First-principles data

a free-standing (101) slab of polar orthorhombic (Pca21) HfO₂ with 8 cation layers (polar direction c, surface excess of 3 O per 36 Å² on each side, as peroxo species) was studied in r2SCAN+rVV10 (remark: not checked against measurements; it may have no barrier to the lower form; only metastable), where its ⟨M–O⟩ bond length of 3-coordinated O at the positive polar (P⁺) termination equals 2.08 Å, its avg. Bader charge of O (CN = 3, +P surface) equals -1.31 e, its mean bond length of peroxide O bound to 1 cation (at the polarization's positive face) equals 2.04 Å, its mean Bader charge of peroxide O bound to 1 cation (at the polarization's positive face) equals -0.56 e, its mean bond length of peroxide O bound to 2 cations (at the polarization's positive face) equals 2.16 Å and its mean Bader charge of peroxide O bound to 2 cations (at the polarization's positive face) equals -0.67 e.